Simulation summary

r²SCAN run on Ge2BiInSe5 (Cm) (remark: doubtful) finished: mean electronic relative permittivity = 17.17, long-wavelength refractive index (mean over directions) = 4.144